DFT results

[revPBE] NaBiS2 (R-3m): formation energy = -0.76 eV/atom
[revTPSS] PdFe2Co (P-6m2): calculated VBM–CBM gap = 0.00 eV